DFT results

crystal & symmetry & method & result \\
\hline
Ti2Au6Al & P42/mnm & DFT-r2SCAN & mean Bader charge on titanium atoms 1.58 e; mean Bader charge on gold atoms -0.87 e; mean Bader charge on aluminum atoms 2.04 e \\
Mg4CuO5 & I4/mmm & r2SCAN+U & mean Bader charge on copper atoms 1.16 e; mean Bader charge on magnesium atoms 1.75 e; mean Bader charge on oxygen atoms -1.63 e \\
Zr7Y & Fm-3m & DFT-r2SCAN & mean Bader charge on yttrium atoms 1.00 e; mean Bader charge on zirconium atoms -0.14 e \\
Ca2ScPd3 & P4/mmm & DFT-r2SCAN & mean Bader charge on calcium atoms 1.32 e; mean Bader charge on scandium atoms 1.61 e; mean Bader charge on palladium atoms -1.42 e \\
GaIrNiV & I-4m2 & DFT-r2SCAN & mean Bader charge on vanadium atoms 1.20 e; mean Bader charge on nickel atoms -0.20 e; mean Bader charge on iridium atoms -1.38 e; mean Bader charge on gallium atoms 0.38 e \\
FeMg3Ca3NaSi8O24 & P2 & r2SCAN+U & mean Bader charge on sodium atoms 0.89 e; mean Bader charge on calcium atoms 1.63 e; mean Bader charge on magnesium atoms 1.77 e; mean Bader charge on iron atoms 2.01 e; mean Bader charge on silicon atoms 3.32 e; mean Bader charge on oxygen atoms -1.65 e \\
CoRb4H6 & Im-3m & DFT-r2SCAN & mean Bader charge on rubidium atoms 0.66 e; mean Bader charge on cobalt atoms 0.46 e; mean Bader charge on hydrogen atoms -0.52 e \\
PdCs2Br2Cl2 & Cmmm & r2SCAN+rVV10 & mean Bader charge on cesium atoms 0.86 e; mean Bader charge on palladium atoms 0.54 e; mean Bader charge on bromine atoms -0.52 e; mean Bader charge on chlorine atoms -0.60 e \\